Computed values

1. rutile-structured TiO2(101)/Pt(111) interface: r2SCAN+rVV10 (remark: this method failed a lab check: a work of adhesion's change between two substrates) interface separation energy 1.06 J/m2, work of adhesion Wad (at most 2γ_metal) 1.06 J/m2, equilibrium contact angle 120 °
2. VIr3(100) covered by Pt2Si(100): r2SCAN+rVV10 work of separation per unit area 4.74 J/m2, minimum distance across the interface d_min 2.34 Å, work function of Pt2Si minus that of VIr3 0.141 eV